crystal & symmetry & case & theory & remark & result \\
\hline
KNbO$_{4}$Rb$_{2}$ & I-42m & - & SevenNet-l3i5+D3(BJ) (machine-learned potential) & - & volume 23.5 Å³/atom \\
Cu$_{2}$Sn$_{3}$ & P-3m1 & - & AM05 & - & computed band gap 0.00 eV \\
Mo$_{2}$PSi & Pmn2$_{1}$ & - & HSE06 hybrid DFT & - & energy of formation -0.46 eV/atom \\
CoCuNiSn$_{2}$ & P3m1 & -1% (11-20) biaxial strain & vdW-DF-cx & - & density of states within about 0.2 eV of the Fermi level 0.598 states/eV per atom; energy relative to the unstrained cell 2.066 meV/atom; mean in-plane stress, positive in tension -2.340 GPa \\
Ir$_{2}$Zr & Cmmm & same cell size and shape as TiIr$_{2}$ & r2SCAN+rVV10 & - & density of states within about 0.2 eV of the Fermi level 0.487 states/eV per atom \\
BaCu$_{2}$Ga & R-3m & - & MS-B86bl & - & computed band gap 0.00 eV \\
B$_{2}$NP & P3m1 & - & optB88-vdW & - & hole mass (harmonic mean over directions) 0.348 m_e \\
Al$_{7}$Ba$_{2}$Mg & P-4m2 & - & revTPSS & - & volume 23.7 Å³/atom \\
Mg2CuSn & F-43m & on the lattice of Li2CuSn & DFT (PBEsol) & doubtful & density of states within about 0.2 eV of the Fermi level 0.361 states/eV per atom; mean Fermi velocity 9.648 10⁵ m/s \\
K$_{2}$S$_{4}$ZnZr & P2/m & - & DFT-LDA & - & transverse speed of sound in a polycrystal 2.674 km/s; elastic Debye temperature 320.8 K \\
Fr2MnI4Cl2 & I4/mmm & - & r2SCAN meta-GGA & - & net moment 0.34 μB/atom \\
Ba2Nb2Se2OF2 & I4/mmm & - & r2SCAN meta-GGA & doubtful & lattice constant c 19.30 Å \\
AuPbAsO4 & P-1 & - & DFT (PBEsol) & - & mean electron mass 0.66 m_e \\
V2TiWS8 & Pmm2 & - & rVV10 & - & density of states within about 0.4 eV of the Fermi level 0.492 states/eV per atom; spin polarisation near the Fermi level 18.48 %; largest spin moment on one atom 0.772 μB \\
BN$_{4}$PSi & R3 & - & HSE06+BSE & - & binding energy of the lowest direct exciton 1.016 eV; energy of the lowest bright exciton 5.096 eV; refractive index at 589 nm with excitons 1.986 \\
KB3S5 & P1 & +2.4% uniaxial strain along [010], other dimensions held & DD-PBE0 & - & computed smallest direct gap 4.489 eV \\